We ran DFT-PBEsol on CsCl-type ruthenium monosilicide (under 6 GPa) and found that its atomic volume is 12 Å³ per atom.
When TaHfC [P3m1, No. 156] is calculated with DFT-PBE, the enthalpy of formation is -0.6 eV per atom.